DFT results

| Formula | Space group | System | Method | N(E) within ~0.4 eV of E_F [states/eV per atom] |
|---|---|---|---|---|
| IrLa₄Se₂S | P2/m | Se-site Cl (Cl_Se) (site 2 of 2), sublattice concentration 1/8 | r²SCAN | 0.695 |
| Ti2Rh2Ni2GaAl | P-4m2 | neutral Al-on-Ga antisite, 32-atom cell | PBEsol | 0.849 |
| ordered PdAl₀.₉₃₇₅Ga₀.₀₆₂₅ | Fm3̄m | - | vdW-DF2 | 0.335 |
| Ni₂SnSe₃ | P3̄m1 | - | r²SCAN | 0.530 |